With LAK on r2SCAN geometries, we obtain for a Zn atom (bonded to 4 O; 3.26 Å from the defect) at an O vacancy holding two H (charge +2; as one H on metal and a hydroxyl; the missing O was bonded to 3 In and 1 Ga; nearest metals Ga at 1.9 Å, In at 2.3 Å, In at 2.4 Å, In at 2.6 Å and In at 3.5 Å) in low-density amorphous structure of InGaZnO4 at 5.53 grams per cubic centimetre (remark: such values missed their lab check; a learned potential made the glass; includes a lasting rearrangement of the glass) an electric quadrupole interaction constant C_Q(⁶⁷Zn) of -23.7 MHz. With HSE06 on r2SCAN geometries, we obtain for a Zn atom (bonded to 4 O; 3.12 Å from the defect) at an O vacancy (charge +2; the missing O was bonded to 1 In and 3 Zn; nearest metals In at 2.0 Å, Zn at 2.4 Å, Zn at 2.4 Å, Zn at 2.5 Å and Zn at 3.1 Å) in amorphous In-Ga-Zn oxide (In:Ga:Zn = 1:1:4) (remark: such values missed their lab check; a learned potential made the glass) an electric quadrupole interaction constant C_Q(⁶⁷Zn) of 18.4 MHz. Calculations on a Zn atom (bonded to 4 O at 1.91 to 2.03 Å) in amorphous In-Zn-O with In:Zn = 1:1 (defect-free, quenched sample 2) with HSE06 on r2SCAN geometries (remark: such values missed their lab check; a learned potential made the glass) yield an electric quadrupole interaction constant C_Q(⁶⁷Zn) of -13.9 MHz. Calculations on a Zn atom (bonded to 4 O; 3.10 Å from the defect) at interstitial H (charge -1; as a hydroxyl; nearest metals Zn at 2.5 Å, Zn at 2.6 Å, In at 2.7 Å, Ga at 3.0 Å and Zn at 3.0 Å) in amorphous 1:3:6 indium-gallium-zinc oxide with LAK on r2SCAN geometries (remark: such values missed their lab check; a learned potential made the glass; it may ionize in a larger cell; metals trap two of the electrons, and in HSE06 such forms are almost never as stable as charge +1; includes a lasting rearrangement of the glass) yield an electric quadrupole interaction constant C_Q(⁶⁷Zn) of -17.9 MHz. With r2SCAN meta-GGA, we obtain for a Zn atom (bonded to 4 O; 3.30 Å from the defect) at interstitial H (charge -1; as a hydroxyl; nearest metals Zn at 2.2 Å, Zn at 2.3 Å, Zn at 2.4 Å, Zn at 2.6 Å and In at 2.8 Å) in amorphous In-Zn oxide (In:Zn = 1:3) (remark: such values missed their lab check; a learned potential made the glass; it may ionize in a larger cell; metals trap two of the electrons, and in HSE06 such forms are almost never as stable as charge +1) an electric quadrupole interaction constant C_Q(⁶⁷Zn) of -24.3 MHz and an electric field gradient asymmetry parameter of 0.30. Calculations on a Zn atom (bonded to 3 O at 1.86 to 1.89 Å) in amorphous 2:1:2 indium-gallium-zinc oxide (defect-free, quenched sample 1) with r2SCAN with semicore states (remark: such values missed their lab check; a learned potential made the glass) yield an electric quadrupole interaction constant C_Q(⁶⁷Zn) of 57.9 MHz. Calculations on a Zn atom (bonded to 5 O at 2.02 to 2.07 Å) in amorphous In-Zn oxide (In:Zn = 5:1) (defect-free, quenched sample 1) with r2SCAN with semicore states (remark: such values missed their lab check; a learned potential made the glass) yield an electric quadrupole interaction constant C_Q(⁶⁷Zn) of 18.0 MHz. Calculations on a Zn atom (bonded to 4 O; 3.67 Å from the defect) at an O vacancy (charge 0; the missing O was bonded to 1 In and 3 Zn; nearest metals In at 1.6 Å, Zn at 1.8 Å, Zn at 2.3 Å, Zn at 2.4 Å and Ga at 3.6 Å) in amorphous 1:1:2 indium-gallium-zinc oxide with HSE06 on r2SCAN geometries (remark: such values missed their lab check; a learned potential made the glass) yield an electric quadrupole interaction constant C_Q(⁶⁷Zn) of -19.7 MHz. With r2SCAN with semicore states, we obtain for a Zn atom (bonded to 5 O at 1.97 to 2.45 Å) in amorphous Ga-Zn-O with Ga:Zn = 1:2 (defect-free, quenched sample 2) (remark: such values missed their lab check; a learned potential made the glass) an electric quadrupole interaction constant C_Q(⁶⁷Zn) of 29.5 MHz. With LAK on r2SCAN geometries, we obtain for a Zn atom (bonded to 3 O and 1 H; to 4 O without the defect; 2.20 Å from the defect) at an O vacancy holding two H (charge 0; as two H on metals; the missing O was bonded to 2 In and 2 Zn; nearest metals Zn at 2.0 Å, In at 2.1 Å, In at 2.2 Å, Zn at 2.5 Å and Zn at 3.4 Å) in amorphous 2:1:1 indium-gallium-zinc oxide (remark: such values missed their lab check; a learned potential made the glass) an electric quadrupole interaction constant C_Q(⁶⁷Zn) of 54.5 MHz. Calculations on a Zn atom (bonded to 4 O at 1.88 to 2.01 Å) in amorphous Ga-Zn-O with Ga:Zn = 5:1 (defect-free, quenched sample 1) with r2SCAN meta-GGA (remark: such values missed their lab check; a learned potential made the glass; the sign means little, as η is near 1) yield an electric quadrupole interaction constant C_Q(⁶⁷Zn) of -29.5 MHz and an electric field gradient asymmetry parameter of 0.90. Calculations on a Zn atom (bonded to 4 O and 1 H; to 4 O without the defect; 1.84 Å from the defect) at interstitial H (charge -1; as H on metal; nearest metals Zn at 1.6 Å, Zn at 1.8 Å, Zn at 2.3 Å, Zn at 3.1 Å and In at 3.3 Å) in amorphous In-Zn-O with In:Zn = 1:2 with HSE06 on r2SCAN geometries (remark: such values missed their lab check; a learned potential made the glass; usually not the lowest form at this charge; includes a lasting rearrangement of the glass) yield an electric quadrupole interaction constant C_Q(⁶⁷Zn) of 20.4 MHz. Calculations on a Zn atom (bonded to 4 O at 1.95 to 2.12 Å) in amorphous In-Ga-Zn oxide (In:Ga:Zn = 3:2:1) (defect-free, quenched sample 1) with r2SCAN meta-GGA (remark: such values missed their lab check; a learned potential made the glass) yield an electric quadrupole interaction constant C_Q(⁶⁷Zn) of 19.5 MHz and an electric field gradient asymmetry parameter of 0.47. With r2SCAN meta-GGA, we obtain for a Zn atom (bonded to 4 O; 3.66 Å from the defect) at an O vacancy holding two H (charge 0; as two H on metals; the missing O was bonded to 4 Zn; nearest metals Zn at 1.7 Å, Zn at 1.8 Å, Zn at 2.8 Å, Zn at 2.9 Å and Zn at 3.7 Å) in amorphous Ga-Zn-O with Ga:Zn = 1:5 (remark: such values missed their lab check; a learned potential made the glass) an electric quadrupole interaction constant C_Q(⁶⁷Zn) of -16.1 MHz and an electric field gradient asymmetry parameter of 0.66. Calculations on a Zn atom (bonded to 4 O at 1.90 to 1.98 Å) in amorphous In-Zn-O with In:Zn = 1:5 (defect-free, quenched sample 1) with r2SCAN with semicore states (remark: such values missed their lab check; a learned potential made the glass) yield an electric quadrupole interaction constant C_Q(⁶⁷Zn) of 16.5 MHz. Calculations on a Zn atom (bonded to 4 O at 1.92 to 2.00 Å) in amorphous 3:1:1 indium-gallium-zinc oxide (defect-free, quenched sample 1) with r2SCAN with semicore states (remark: such values missed their lab check; a learned potential made the glass; the sign means little, as η is near 1) yield an electric quadrupole interaction constant C_Q(⁶⁷Zn) of -9.7 MHz. With LAK on r2SCAN geometries, we obtain for a Zn atom (bonded to 5 O at 1.95 to 2.16 Å) in amorphous In-Ga-Zn oxide (In:Ga:Zn = 1:3:2) (defect-free, quenched sample 1) (remark: such values missed their lab check; a learned potential made the glass) an electric quadrupole interaction constant C_Q(⁶⁷Zn) of -14.1 MHz. Calculations on a Zn atom (bonded to 4 O; 2.48 Å from the defect) at interstitial H (charge +1; as a hydroxyl; nearest metals Zn at 2.5 Å, In at 2.5 Å, Ga at 2.6 Å, Zn at 2.7 Å and Zn at 3.0 Å) in amorphous 5:1:6 indium-gallium-zinc oxide with HSE06 on r2SCAN geometries (remark: such values missed their lab check; a learned potential made the glass; includes a lasting rearrangement of the glass) yield an electric quadrupole interaction constant C_Q(⁶⁷Zn) of 24.5 MHz. With LAK on r2SCAN geometries, we obtain for a Zn atom (bonded to 4 O at 1.91 to 2.12 Å) in amorphous 2:2:1 indium-gallium-zinc oxide (defect-free, quenched sample 3) (remark: such values missed their lab check; a learned potential made the glass) an electric quadrupole interaction constant C_Q(⁶⁷Zn) of 21.3 MHz. With HSE06 on r2SCAN geometries, we obtain for a Zn atom (bonded to 5 O at 2.02 to 2.22 Å) (the lower in coupling of 2 such) in amorphous In-Ga-Zn oxide (In:Ga:Zn = 4:1:1) (defect-free, quenched sample 4) (remark: such values missed their lab check; a learned potential made the glass) an electric quadrupole interaction constant C_Q(⁶⁷Zn) of -7.7 MHz. With HSE06 on r2SCAN geometries, we obtain for a Zn atom (bonded to 5 O; 3.41 Å from the defect) at an O vacancy (charge +2; the missing O was bonded to 2 In and 2 Ga; nearest metals Ga at 2.3 Å, In at 2.3 Å, Ga at 2.6 Å, In at 2.6 Å and In at 3.4 Å) in amorphous 4:2:3 indium-gallium-zinc oxide (remark: such values missed their lab check; a learned potential made the glass) an electric quadrupole interaction constant C_Q(⁶⁷Zn) of 16.3 MHz. Calculations on a Zn atom (bonded to 4 O; to 5 O without the defect; 3.05 Å from the defect) at interstitial H (charge -1; as a hydroxyl; nearest metals Ga at 2.4 Å, In at 2.5 Å, Ga at 2.8 Å, Ga at 2.9 Å and In at 3.0 Å) in amorphous 1:2:1 indium-gallium-zinc oxide with HSE06 on r2SCAN geometries (remark: such values missed their lab check; a learned potential made the glass; it may ionize in a larger cell; metals trap two of the electrons, and in HSE06 such forms are almost never as stable as charge +1; includes a lasting rearrangement of the glass) yield an electric quadrupole interaction constant C_Q(⁶⁷Zn) of 30.2 MHz. With LAK on r2SCAN geometries, we obtain for a Zn atom (bonded to 5 O; to 4 O without the defect; 2.40 Å from the defect) at interstitial H (charge -1; as a hydroxyl; nearest metals Zn at 2.3 Å, Zn at 2.4 Å, Zn at 2.5 Å, In at 2.5 Å and Zn at 2.7 Å) in amorphous 2:1:3 indium-gallium-zinc oxide (remark: such values missed their lab check; a learned potential made the glass; it may ionize in a larger cell; metals trap two of the electrons, and in HSE06 such forms are almost never as stable as charge +1; includes a lasting rearrangement of the glass; the sign means little, as η is near 1) an electric quadrupole interaction constant C_Q(⁶⁷Zn) of 16.9 MHz.